With r²SCAN with HSE06's shift, we obtain for a-Al0.76Si0.14Sr0.1O1.52 (remark: a learned potential made the glass) a calculated optical band gap (Tauc) of 5.724 eV and a n (λ = 633 nm) of 1.642.
With r²SCAN+rVV10, we obtain for a-As0.42Te0.39Se0.19 (remark: a learned potential made the glass; its conductivities tend to be high) a glass-limit thermal conductivity at 300 K from Cahill's formula of 0.25 W/(m K), a high-temperature amorphous limit of thermal conductivity (Cahill–Pohl) of 0.26 W/(m K), a longitudinal wave velocity of 2.22 km/s and a transverse elastic wave velocity of 1.18 km/s.